Calculated properties

KPtNpS₃ in Cmcm was studied in r2SCAN, where its volume equals 23.8 Å³/atom. Ba₂CeUSe₆ in P2₁/c was studied in r2SCAN+rVV10, where its volume equals 31.8 Å³/atom. Within r2SCAN, YAg(SO₄)₂ in P2₁/m is found to have a volume of 13.3 Å³/atom. Nb₂NiAu in P4/mmm was studied in r2SCAN, where its volume equals 15.7 Å³/atom. Within r2SCAN+rVV10, K2PdSb2 in Cmcm is found to have a volume of 32.0 Å³/atom. Within r2SCAN, manganese phosphorus trisulfide in P2₁/c is found to have a volume of 20.9 Å³/atom. Within r2SCAN, Na4Si2Se5 in P-1 is found to have a volume of 24.4 Å³/atom. Fe₂VS₄ in Cm was studied in r2SCAN, where its volume equals 16.5 Å³/atom. La₄Ni₃Zn in Pmm2 was studied in r2SCAN, where its volume equals 24.0 Å³/atom. Sc₄MnPt₅ in P4/mmm was studied in r2SCAN, where its volume equals 17.2 Å³/atom. Within r2SCAN+rVV10, CaTi₈Se₁₆ in P-3m1 is found to have a volume of 23.0 Å³/atom. Tl₂PuSnS₄ in P2/m was studied in r2SCAN+rVV10, where its volume equals 26.3 Å³/atom.